DFT results

Ba2RhNbO6 (space group Fm-3m); r²SCAN; r²SCAN energy gap without spin-orbit interaction 1.37 eV
TaOBrCl2 (space group C2/m); r²SCAN; r²SCAN energy gap without spin-orbit interaction 3.05 eV
BaPb2P2 (space group R-3m); r²SCAN; r²SCAN energy gap without spin-orbit interaction 0.26 eV
C10H12O4N2 (space group P-1); r²SCAN; r²SCAN energy gap without spin-orbit interaction 4.42 eV